A surface N atom (bonded to H and 2 Si; 0.3 Å below the adsorbate-free surface's top heavy atom) beside reacted SiMe3Cl (split into C3H8Si (on N and Si), H (on N) and Cl (on Si)) on clean β-Si3N4(0001) surface (surface coverage 0.67 nm⁻²) was studied in r²SCAN+rVV10 (remark: the surface is metastable, as it has a lower form; other products may be lower), where its N-H bond distance equals 1.02 Å, its shortest N–Si bond length equals 1.67 Å and its longest N-Si bond distance equals 1.76 Å.